{"compound": "amorphous InGaZnO4 quenched at 3 K/ps", "system": "In atom (bonded to 5 O at 2.07 to 2.27 Å), non-defective cell, melt-quench realization 1", "method": "r²SCAN", "remark": "such values missed their lab check, which had only other elements; a learned potential made the glass", "indium-115 quadrupolar coupling C_Q [MHz]": 95, "electric field gradient asymmetry parameter": 0.59}